DFT results

Within MS-PBEl, trigonal V6AlSn in P-3 (remark: doubtful: it includes the strain energy of another functional's geometry) is found to have an energy relative to the Pm-3 ordering of -25.80 meV per atom.